Calculated properties

According to r2SCAN with half a core hole, an O atom (of a hydroxyl; neighbours Ga at 1.95 Å (which has 4 O), Zn at 1.98 Å (4 O); H at 1.002 Å; 1.0 Å from the defect) at interstitial H (charge +1; as a hydroxyl; nearest metals Ga at 2.3 Å, Zn at 2.3 Å, Zn at 2.7 Å, Ga at 2.8 Å and In at 3.0 Å) in InGaZnO4 in a low-density amorphous state at 5.53 g/cm³ (remark: such values missed their lab check; a learned potential made the glass) has an O K-edge onset energy relative to that of the same atom in the defect-free cell of 1.21 eV and a shift of the intensity-weighted mean energy of the O K-edge absorption vs. the same atom with the defect absent of 1.20 eV.
According to LAK with a full core hole on r2SCAN geometries, an O atom (neighbours Zn at 1.94 Å (which has 4 O), Zn at 1.95 Å (4 O), In at 2.11 Å (5 O); 3.9 Å from the defect) at an O vacancy (charge 0; the missing O was bonded to 1 In and 3 Zn; nearest metals Zn at 1.6 Å, Zn at 2.1 Å, Zn at 2.3 Å, In at 2.6 Å and Zn at 3.3 Å) in amorphous In-Zn oxide (In:Zn = 1:5) (remark: such values missed their lab check; a learned potential made the glass) has an O K-edge onset energy relative to that of the same atom in the defect-free cell of -0.47 eV and a shift of the intensity-weighted mean energy of the O K-edge absorption vs. the same atom with the defect absent of 0.18 eV.
At the r2SCAN with a full core hole level, the O atom (of those within 4 Å) whose 1s level changes most at an O vacancy (charge +2) in amorphous 10:1:1 indium-gallium-zinc oxide (remark: such values missed their lab check; a learned potential made the glass; some sites aren't minima in HSE06; some sites include a lasting rearrangement of the glass) shows a defect-induced shift of the O K-edge XAS onset for the same atom (highest of 33 sites) of 0.36 eV, a site-to-site variation in the shift of the oxygen K-edge onset (1σ, 33 sites) of 0.37 eV, a mean O K-edge threshold shift with respect to the defect-free structure at the same site, 3 sites bonded to 2 In, 1 Ga and 1 Zn of -0.14 eV, a ΔE_onset(O K-edge), defect minus pristine at the same atom, mean of 6 sites bonded to 3 In of -0.27 eV, a shift in the O K-edge absorption threshold from that of the same atom with no defect, average of the 8 sites with bonds to 3 indium and 1 zinc atoms of -0.12 eV and a ΔE_onset(O K-edge), defect minus pristine at the same atom, mean of 10 sites bonded to 4 In of -0.11 eV.
According to r2SCAN with half a core hole, an O atom (of a hydroxyl; neighbours Ga at 1.88 Å (which has 4 O), Ga at 1.92 Å (5 O); H at 0.981 Å; 0.98 Å from the defect) at interstitial H (charge +1; as a hydroxyl; nearest metals Ga at 2.4 Å, Ga at 2.6 Å, Ga at 2.8 Å, In at 3.1 Å and Zn at 3.1 Å) in amorphous In-Ga-Zn oxide (In:Ga:Zn = 2:1:1) (remark: such values missed their lab check; a learned potential made the glass) has an O K-edge onset energy relative to that of the same atom in the defect-free cell of 2.33 eV and a shift of the intensity-weighted mean energy of the O K-edge absorption vs. the same atom with the defect absent of 1.60 eV.